[HSE06 on r2SCAN+rVV10 geometries] N,Cl-codoped polar orthorhombic ZrO2 (Pca2_1) with N on 1.56% and Cl on 1.56% of the anion sites, stress-free Zr32O62NCl supercell, uniform polarization switching with interchange of the polar and nonpolar layers (remark: not checked against measurements; the band's highest image may be no saddle; may be too low, as this method's own top may lie elsewhere; another path to the same state is lower): ferroelectric switching barrier = 43.7 meV per formula unit
[DFT (PBEsol)] F diffusion along the Σ5 (310)[001] symmetric tilt grain boundary in fcc Rh (remark: the same calculation in r2SCAN missed its lab check): vacancy-mediated migration barrier of substitutional F on Rh sites along [001], as an F–vacancy pair = 1.09 eV, vacancy-mediated migration barrier of substitutional F on Rh sites along [1-30], as an F–vacancy pair = 1.26 eV, diffusion barrier of interstitial F along [001] = 1.61 eV, diffusion barrier of interstitial F along [1-30] = 1.05 eV
[ωB97M-V/C-PCM//B3LYP-D4 with no outer waters] [Ir(H2O)6]^3+ + C6H5N3 <=> [Ir(C6H5N3)(H2O)5]^3+ + H2O (aqueous), ligand, in any protonation state: benzotriazole (remark: the same calculation in ωB97M-V/SMD missed its lab check): log10 K_assoc at T = 25 °C = 11.6
[r2SCAN meta-GGA] diamond-cubic Ge (Fd-3m), complex of substitutional carbon and substitutional carbon (CGe–CGe), total spin moment of 0 μB in the -2 charge state and 1 μB in the -3 charge state, with a metastable structure in the -2 charge state (remark: a lower electronic state was found; the pair isn't bound at some charges; such values missed their lab check): emission linewidth at 0 K for hole capture by the -3 charge state = 0.07 eV
[PBEsol ΔSCF on r2SCAN+rVV10 geometries] (0001)-oriented α-Al2O3 with its surface hydroxylated to 15.3 bridging OH per nm², C atom (in C4H10AlO; bonded to 2 H, C and Al) of the adsorbed product of the step O-AlEt2* + H2O2 → O-AlEt(OEt)* + H2O (earlier: AlEt3 monomer binds at O-H and loses Et as C2H6), surface coverage 0.73 nm⁻² (remark: not checked against measurements; the product may have lower forms): ΔBE(C 1s) vs. C bonded to 2 H, C and Al in AlEt3(g) = -1.64 eV
[HSE06 hybrid DFT] hafnium zirconium oxide HfZrO4 (Pc), rhodium incorporated on the hafnium sublattice (RhHf), polar orthorhombic phase, Hf and Zr in alternate (001) planes, charge 0, spin 1/2, about C1 symmetry, nucleus: O with 1 Rh at 1.94 Å and 2 Zr at 2.06 to 2.21 Å, 1.94 Å from the atom with the most spin: Fermi contact hyperfine coupling a_iso of ¹⁷O = -13.2 MHz, A_dip(¹⁷O) (A∥ = A_iso + 2A_dip) = -13.8 MHz, ¹⁷O NQCC = -6.77 MHz, EFG asymmetry parameter η = 0.60, local spin population from Voronoi analysis = 0.066 electrons, local s-channel spin population (PAW-sphere projection) = 0.002 electrons
[optB88-vdW//rev-vdW-DF2] elementary step *EtCp + *O → *cyclo[C(CH2CH2)CHCHCHCH] + *OH over Ir(100) (remark: the same calculation in rev-vdW-DF2 missed its lab check): energy barrier measured from the isolated adsorbed reactants = 1.01 eV
[LAK on r2SCAN geometries] amorphous ternary oxide containing indium and gallium in a mole ratio of 1 to 5, O atom (bonded to 1 In and 2 Ga; 3.67 Å from the defect) at an O vacancy holding one H (charge +1; as H on metal; the missing O was bonded to 1 In and 2 Ga; nearest metals Ga at 1.6 Å, In at 2.3 Å, Ga at 2.7 Å, Ga at 2.9 Å and Ga at 3.2 Å) (remark: such values missed their lab check; a learned potential made the glass; includes a lasting rearrangement of the glass): ¹⁷O quadrupolar coupling constant C_Q = 6.33 MHz
[HSE06 (partly with r2SCAN force constants) + T-matrix and Boltzmann transport] rock salt MgO, rhenium incorporated on the magnesium sublattice (ReMg), q = -1, defect density 1×10²⁰ cm⁻³, without phonon-carrier scattering (remark: the same calculation in r2SCAN missed its lab check on dopants that give free carriers; the defect's scattering is probably a little low): lattice thermal conductivity at 300 K with a boundary scattering length of 20 nm = 15.3 W/m·K, lattice thermal conductivity at 300 K with a boundary scattering length of 100 nm = 21.8 W/m·K, lattice thermal conductivity at 300 K with a boundary scattering length of 1000 nm = 27.1 W/m·K
[PBE0-D3(BJ)//ωB97X-D3(BJ)] homogeneous gas reaction in which Hf(CH3O)4 and AlCl3 swap ligands to yield Hf(CH3O)3Cl and Al(CH3O)Cl2 (remark: not checked against measurements): enthalpy change of the reaction at 298 K = -21.5 kJ mol⁻¹
[r2SCAN ΔSCF] amorphous Ga-Zn oxide (Ga:Zn = 1:2), O atom (neighbours Zn at 1.88 Å (which has 4 O), Zn at 1.98 Å (2 O), Zn at 2.01 Å (4 O), Zn at 2.12 Å (4 O); 3.12 Å from the defect) at an O vacancy with one H 2.6 Å away (charge -1; as H on metal; the missing O was bonded to 4 Zn; the metals nearest to the vacant site are Zn at 1.5 Å, Zn at 1.6 Å, Zn at 1.8 Å, Zn at 2.1 Å and Zn at 3.5 Å) (remark: not checked against measurements; a learned potential made the glass; metals trap two of the electrons, and in HSE06 such forms are almost never as stable as charge +1; without the cell's charged background, about 0.2 eV higher per unit of positive charge): core-electron binding energy shift ΔCEBE of O 1s from the O mean in the defect-free film = 0.12 eV
[r2SCAN meta-GGA] cubic SiC (F-43m), Si substituting for C at the core of the Si-core 90° Shockley partial, Burgers vector 1/6⟨112⟩, line along ⟨110⟩, glide plane (111), core structure: glide set, with the double-period reconstruction, one defect per 12.3 Å of line (remark: this method missed its lab check in Si): binding energy to the dislocation in charge state 0 (positive = attractive) = 2.34 eV
[HISS + transition-state theory with r2SCAN prefactors] O vacancy occupied by a single H atom in amorphous In-Sn-Zn-O (In:Sn:Zn = 4:1:1), mean of the values at the individual sites (remark: a learned potential made the glass; not checked against measurements; in r2SCAN it would probably ionise first at some sites): log10 of the hop rate (s⁻¹) for the lowest-barrier H jump between metal atoms, charge state +1, 100 °C = -8.4, log10 of the hop rate (s⁻¹) for the lowest-barrier H jump between metal atoms, charge state +1, 250 °C = -2.2, log10 of the hop rate (s⁻¹) for the lowest-barrier H jump between metal atoms, charge state +1, 400 °C = 1.2
[HSE06 on r2SCAN geometries] amorphous ternary oxide containing gallium and zinc in a mole ratio of 1 to 5, O atom (bonded to 1 Ga and 3 Zn; 3.94 Å from the defect) at interstitial H (charge -1; as a hydroxyl; nearest metals Zn at 2.3 Å, Zn at 2.3 Å, Ga at 2.4 Å, Zn at 2.4 Å and Zn at 2.6 Å) (remark: such values missed their lab check; a learned potential made the glass; it may ionize in a larger cell; metals trap two of the electrons, and in HSE06 such forms are almost never as stable as charge +1): ¹⁷O quadrupolar coupling constant C_Q = -2.81 MHz
[r2SCAN ΔSCF on r2SCAN+rVV10 geometries] pristine W(110), B atom (bonded to 3 F, and to 3 W of the surface) of intact adsorbed BF3, surface coverage 0.88 nm⁻² (remark: not checked against measurements): XPS chemical shift of B 1s vs. B bonded to 3 F in BF3(g) (adsorbate-free surface work function added) = -5.21 eV, B 1s binding-energy shift excluding final-state relaxation, with the pre-adsorption surface work function added (reference: B bonded to 3 F in gas-phase BF3) = -0.24 eV, final-state (FS) term of the B 1s CLS (ref. B bound to 3 F in BF3 gas, adsorbate-free surface WF added) = -4.97 eV
[HISS] Zr_Si near the interface of amorphous SiO2 capped with orthorhombic Hf0.5Zr0.5O2(100), 4-coordinated site (all O) in amorphous SiO2, 2.0 Å away from interface 1 (remark: one site in one model; shallow levels aren't counted): stable charge across the gap of orthorhombic Hf0.5Zr0.5O2 = 0.00 e